Computed values

Au5Sn [R32], +4.5% shear strain between [0001] and [1-100]; revTPSS; density of states within about 0.2 eV of the Fermi level: 0.272 states/eV per atom; shear stress: 1.768 GPa
VAuS2 [#166], pressure: 20 GPa; DFT-HSE06; density of states within about 0.2 eV of the Fermi level: 0.256 states/eV per atom; mean Fermi velocity: 5.752 10⁵ m/s
TiVCrN3 [#156]; SOGGA11 (remark: not the ground state); density of states within about 0.2 eV of the Fermi level: 0.611 states/eV per atom; spin polarisation near the Fermi level: 5.19 %; largest spin moment on one atom: 2.164 μB
Ga3Rh4Mg [#65]; DFT-r2SCAN; density of states within about 0.2 eV of the Fermi level: 0.177 states/eV per atom